DFT results

crystal	space group	system	method	remark	result
C2H4N2NiO4	P21/c	-	rVV10	not the ground state	density ρ 2.325 g/cm^3; mean distance to the closest neighbouring atom 1.230 Å; a 7.755 Å; length of lattice vector b 11.01 Å; length of lattice vector c 6.615 Å; lattice angle β of the conventional cell 115.2 °
V3ZrS8	R-3m	-	rev-vdW-DF2	-	magnetic moment per atom 0.2 Bohr magnetons per atom
Sc2GeO4	R-3m	under 6 GPa pressure	r²SCAN	-	volume per atom 12 Å^3/atom
Pd2SiGe2	R3m	-	TASK	-	density of states N(E) averaged over approximately EF ± 0.2 eV 0.281 states/eV per atom
C6H6N2O2Te	P-1	+1% biaxial strain parallel to (001)	r2SCAN+D3(BJ)	-	longest O–X distance (X = first-shell neighbor) 1.249 Å
HgZn3Se4	I-42m	-	GGA-PBEsol	-	lowest zone-centre optic mode frequency (negative when imaginary) 41.55 cm-1
Ba2Os3O8	C2/m	-	PET-OMat-S (machine-learned potential)	-	Hill shear modulus 31.37 GPa; VRH Young's modulus 85.52 GPa; VRH Poisson's ratio 0.363; vL (polycrystal) 4.288 km s⁻¹; vt (polycrystal) 1.987 km s⁻¹; θD from elastic constants 266.4 K
FeAl	Pm-3m	+1.5% shear strain between [001] and [110]	r2SCAN+SOC	-	magnetic moment per atom 0.4 Bohr magnetons per atom